First-principles data

## bare amorphous HfO<sub>2</sub> surface, etch step *HfF + HF(g) → *HfF-F + H (on 1 O), where F is shared with Hf (HF splitting its H-F bond; once the site has reacted with 1 HF), 1.19 nm² supercell
r²SCAN+rVV10 results
remark: one patch of a glass that a learned potential made
Hf-F distance at the transition state (a bond that the reaction forms): 2.41 Å
F-H distance at the transition state (a bond that the reaction breaks): 1.16 Å
lower bound on the transition state's imaginary frequency: 475 cm-1